| Compound | Space group | Method | Calculated VBM–CBM gap [eV] |
|---|---|---|---|
| Ac1 Bi1 K2 S4 | No. 10 | HSE06 | 2.7 |
| In8GaBi2 | Immm | r2SCAN | 0.0 |